Simulation summary

compound, space group, system, method, remark, result
rutile tin(IV) oxide, P4₂/mnm, "Sn-vacancy-assisted migration of Sn-site Y, -5 charge state", r²SCAN, "r2SCAN's barrier changed by -0.40 eV from the smaller supercell to the larger, so it may not be converged in the cell's size; The guest and the vacancy have formal charges of one sign, so they may repel, and be kept together only by the definition", migration barrier (in all three dimensions) 2.52 eV; top of the highest hop in which the guest moves 1.94 eV
rutile titanium(IV) oxide, -, "Ti-vacancy-assisted migration of Ti-site Al, -5 charge state", r²SCAN, "The guest and the vacancy have formal charges of one sign, so they may repel, and be kept together only by the definition; this method missed its lab check", migration barrier (in all three dimensions) 1.70 eV